DFT results

crystal  space group  system  method  remark  result
Mn2Ti3O8  C2/m  -  r²SCAN+U and HSE06  -  high-frequency relative permittivity 4.71; ε0 − ε∞ 28.8; index of refraction 2.17; double refraction 0.230; sub-bandgap reflectance 0.136; optical polarizability 19.5 Å³ per formula unit
BiSe2  C2/m  for T = 600 K  r²SCAN+rVV10  -  phonon frequency below which 50% of the heat is carried 28 cm-1; phonon frequency below which 90% of the heat is carried 89 cm-1
V2Cr2C3  C2/m  -  r2SCAN  -  average on-site harmonic force constant for vanadium 264 N/m; average on-site harmonic force constant for chromium 240 N/m; average on-site harmonic force constant for carbon 289 N/m
AgGaP2S6  C2  -  r²SCAN and r²SCAN+rVV10  signs depend on the cell's orientation  optical-phonon contribution to the Pockels tensor element r22 0.11 pm/V; optical-phonon contribution to the Pockels tensor element r61 -0.11 pm/V; optical-phonon contribution to the Pockels tensor element r12 -0.06 pm/V; optical-phonon contribution to the Pockels tensor element r32 0.44 pm/V; optical-phonon contribution to the Pockels tensor element r41 0.21 pm/V; optical-phonon contribution to the Pockels tensor element r52 -0.17 pm/V